Q: What does PBEsol on r2SCAN geometries give for Li migration by the vacancy mechanism in TiSi [Pnma] (on Si's site, paired with a vacancy of Si, axes b < c < a) (remark: not checked against measurements; activation energies built on it missed their lab check)?
A: The activation energy for migration in the [010] direction is 2.38 eV, the upper estimate of the hopping barrier for two-dimensional migration within the (001) plane is 2.85 eV, the upper bound on the 3D migration barrier is 2.97 eV and the maximum saddle-point energy of the dopant-moving jumps, with the lowest dopant–vacancy pair as zero is 2.38 eV.

Task: estimate the optB86b-vdW on r2SCAN geometries result for In migration by the vacancy mechanism in Ti2AlN [P63/mmc] (on Al's site, paired with a vacancy of Al) (remark: not checked against measurements; activation energies built on it missed their lab check).
Answer: in-plane migration barrier, (001) plane 0.71 eV and maximum saddle-point energy of the dopant-moving jumps, with the lowest dopant–vacancy pair as zero 0.63 eV

Task: estimate the RPBE result for diffusion of the pair of substitutional P and a vacancy on Si sites in bulk C11b MoSi2 (remark: not checked against measurements).
Answer: migration energy 0.77 eV

Q: What does RPBE on r2SCAN geometries give for vacancy-mediated migration of bismuth in ZrB2 [P6/mmm, hexagonal] (on Zr's site, paired with a vacancy of Zr) (remark: not checked against measurements; an upper bound; activation energies built on it missed their lab check)?
A: The in-plane migration barrier, (001) plane is 5.25 eV, the upper bound on the 3D migration barrier is 7.96 eV and the maximum saddle-point energy of the dopant-moving jumps, with the lowest dopant–vacancy pair as zero is 1.24 eV.

Task: estimate the DFT (r2SCAN) result for vacancy-mediated migration of bismuth in IrAl [Pm-3m, cubic] (on Al's site, paired with a vacancy of Al) (remark: not checked against measurements; the ideal crystal is unstable in this method; an upper bound; activation energies built on it missed their lab check).
Answer: activation energy for migration in three dimensions 2.13 eV and maximum saddle-point energy of the dopant-moving jumps, with the lowest dopant–vacancy pair as zero 1.25 eV

Q: What does DFT (r2SCAN) give for Mo migration by the interstitial mechanism in ZrC [Fm-3m] (remark: not checked against measurements)?
A: The activation energy for migration in three dimensions is 1.01 eV and the transition-state solution energy of Mo, highest saddle, vs. elemental bulk Mo is 9.32 eV.

Q: What does PBEsol on r2SCAN geometries give for Na_i diffusion in IrSi [Pnma, orthorhombic] (axes b < a < c) (remark: not checked against measurements)?
A: The activation energy for migration in the [010] direction is 1.72 eV, the activation energy for migration in three dimensions is 2.12 eV, the transition-state solution energy of Na, highest saddle, vs. elemental bulk Na is 5.16 eV, the relative energy of the true interstitial configuration, referenced to the most stable configuration with the atom on a host site is 1.18 eV and the migration barrier for purely interstitial diffusion, without occupying a host lattice site is 0.94 eV.

Q: What does RPBE on r2SCAN geometries give for Cr_i diffusion in Mo2C [Pbcn, orthorhombic] (axes a < c < b) (remark: not checked against measurements)?
A: The activation energy for migration in the [001] direction is 0.82 eV, the activation energy for migration in three dimensions is 1.26 eV and the transition-state solution energy of Cr, highest saddle, vs. elemental bulk Cr is 5.05 eV.